An In atom (neighbours O at 2.04, 2.05, 2.05 and 2.16 Å; nearest metal Zn at 3.21 Å; 2.32 Å from the defect) at an O vacancy (charge +2; the missing O was bonded to 3 In and 1 Ga; nearest metals Ga at 2.1 Å, In at 2.3 Å, In at 2.6 Å, In at 2.6 Å and Ga at 3.3 Å) in amorphous InGaZnO4 with a low mass density of 5.53 g cm⁻³ was studied in HSE06 ΔSCF on r2SCAN geometries (remark: not checked against measurements; a learned potential made the glass; includes a lasting rearrangement of the glass; without the cell's charged background, about 0.2 eV higher per unit of positive charge), where its In 3d binding energy relative to the average for indium in the defect-free film equals 0.71 eV.